Formula & Case & Functional & Remark & Transition level above valence band of amorphous In3GaZn2O8 (+2/0) [eV] & Transition level below conduction band of amorphous In3GaZn2O8 (+2/0) [eV] & Transition level above valence band of amorphous HfO2 (+2/0) [eV] & Transition level below conduction band of amorphous HfO2 (+2/0) [eV] \\
\hline
O-vacancy defect near the interface of an amorphous HfO$_2$ film on amorphous In$_3$GaZn$_2$O$_8$ & 0.4 Å from interface 1 in a-HfO$_2$, coordinated by 2 Hf, 1 In and 1 Zn & hybrid DFT (HSE06) & one site in one model; includes a wider rearrangement of the stack; not converged with the cell's size; a lower structure may be missing; this method missed its lab check & 2.09 & 0.17 & 2.51 & 3.04 \\